DFT results

rhombohedral InAlO3 (R3c), -1% biaxial strain in the (0001) plane / SCAN / hole eff. mass (directional harmonic avg.) 2.290 m₀ / energy difference ΔE with respect to the unstrained lattice 3.911 meV atom⁻¹ / mean biaxial stress (tension positive) -5.369 GPa
monoclinic hafnium oxide, -2.25% biaxial strain in the (001) plane, other dimensions held / mBJ (remark: doubtful) / hole eff. mass (directional harmonic avg.) 3.247 m₀
Br3F (Cmc21), at 4 GPa / DFT-LDA / hole eff. mass (directional harmonic avg.) 1.470 m₀
trigonal CaRhO6Br (P312), on the lattice of SrRhO6Br / MS2 / hole eff. mass (directional harmonic avg.) 1.987 m₀
monoclinic BaPbHgO2Cl2 (Cm), on the lattice of BaPbHgO2Br2 / TPSS (remark: doubtful) / hole eff. mass (directional harmonic avg.) 2.514 m₀
15R-zinc sulfide, +4.5% biaxial strain in the (0001) plane / GGA-PBEsol / hole eff. mass (directional harmonic avg.) 0.391 m₀ / energy difference ΔE with respect to the unstrained lattice 34.69 meV atom⁻¹ / mean biaxial stress (tension positive) 6.203 GPa [lab value: unstrained ZnS (phase not stated): hole mass = 0.59 m_e]
trigonal BaSn2Te3 (P-3m1) / r2SCAN meta-GGA / hole eff. mass (directional harmonic avg.) 0.206 m₀
monoclinic Al2Si2O7 (P21/c) / r2SCAN meta-GGA (remark: doubtful) / hole eff. mass (directional harmonic avg.) 3.101 m₀
Bi2YS4Cl (C2/m), at 1.5 GPa / GGA-PBEsol / hole eff. mass (directional harmonic avg.) 0.692 m₀
orthorhombic InGa2Sc3N6 (Amm2), -2% biaxial strain in the (001) plane / GGA-PBEsol / hole eff. mass (directional harmonic avg.) 0.201 m₀ / energy difference ΔE with respect to the unstrained lattice 7.333 meV atom⁻¹ / mean biaxial stress (tension positive) -4.593 GPa
monoclinic C12H28NiP2Se4 (P21/c), at 3 GPa / r2SCAN meta-GGA (remark: doubtful) / hole eff. mass (directional harmonic avg.) 7.314 m₀
orthorhombic benzene (C6H6), +2.25% biaxial strain in the (010) plane, other dimensions held / r²SCAN+D3(BJ) / hole eff. mass (directional harmonic avg.) 2.524 m₀ / energy difference ΔE with respect to the unstrained lattice 0.532 meV atom⁻¹ / mean biaxial stress (tension positive) 0.384 GPa
Ba2Sc3GaO8 (P3) / r2SCAN meta-GGA (remark: doubtful) / hole eff. mass (directional harmonic avg.) 2.846 m₀
Zn3Al2O6 (R3m) / DFT-LDA / hole eff. mass (directional harmonic avg.) 1.244 m₀
K2NaNF6 (Fm-3m) / DFT-LDA (remark: doubtful) / hole eff. mass (directional harmonic avg.) 6.386 m₀
ordered MoS1.5Te0.5, ultrathin sheet / GAM (remark: doubtful) / hole eff. mass (directional harmonic avg.) 2.018 m₀